First-principles data

Bi₃La₆PTe₂ (No. 12) | AM05 (remark: doubtful: it includes the strain energy of another functional's geometry) | formation energy: -1.29 eV/atom
BaCa3Ge4O12 (Pm), -3.6% biaxial strain in the (100) plane, other dimensions held | LMBJ | calculated band-gap energy: 3.85 eV
Sn₃MgO₄ (No. 107) | SevenNet-0+D3(BJ) (machine-learned potential) | G_VRH: 12.81 GPa | aggregate Young's modulus Y (VRH): 34.10 GPa | elastic tensor component C11: 81.21 GPa | elastic tensor component C12: 69.95 GPa | elastic tensor component C13: 6.76 GPa | elastic tensor component C33: 35.10 GPa
CeZnPO (R-3m) | PBEsol+SOC | density of states within about 0.2 eV of the Fermi energy: 1.356 states/eV per atom | largest single-site spin moment (m_max): 0.803 Bohr magnetons | magnitude of the largest atomic orbital magnetic moment: 0.693 Bohr magnetons
cubic perovskite NbBaO₃, at p = 12 GPa | vdW-DF3-opt2 | density of states within about 0.2 eV of the Fermi energy: 0.234 states/eV per atom
carbon dioxide-III (No. 64) | HSE06+D3 | calculated band-gap energy: 8.34 eV
Rh₃Ir (No. 221) | LDA | density of states within about 0.2 eV of the Fermi energy: 1.194 states/eV per atom | mean carrier speed at the Fermi energy: 5.060 10⁵ m/s
Ca3Ni7SiGe (R-3m), R-3m order with 0% unlike pairs | HISS | density of states within about 0.4 eV of the Fermi energy: 0.334 states/eV per atom
SnPtSe₃ (No. 12), strained +1.8% in shear between [100] and [010] | r2SCAN+rVV10 | electron band mass: 0.33 m_e
PdNi₂Co₄Fe (No. 6) | SevenNet-0 (machine-learned potential) | formation energy: 0.02 eV/atom
Al₂B₃N₃P₂ (No. 119) | r²SCAN | volume per atom: 9.9 Å3/atom
Cs3SbO4 (Imm2) | BEEF-vdW | volume per atom: 28.4 Å3/atom
ZnMnF₄ (No. 1) | r²SCAN (remark: not the ground state) | calculated band-gap energy: 1.95 eV
HgCd₃S₂Te₂ (No. 6) | GGA-PBEsol | calculated band-gap energy: 0.00 eV
PbAlTe₃ (No. 162) | r2SCAN+rVV10 | density of states within about 0.2 eV of the Fermi energy: 0.599 states/eV per atom
rhombohedral graphite (C) (R-3m), +0.75% uniaxial strain along [11-20] | r2SCAN+rVV10 | c-axis lattice parameter: 10.03 Å | D_calc: 2.267 g/cm^3 | mean distance to the closest neighbouring atom: 1.419 Å | d_min(C–first shell): 1.419 Å | maximum distance from C to its first-shell neighbors: 1.425 Å | avg. transverse strain εT: -0.025 %; vs lab value: unstrained C (graphite, P63/mmc): density = 2.267 g/cm³ (288 K, natural mineral); unstrained C (graphite, rhombohedral, R-3m): a = 2.46, c = 10.06 Å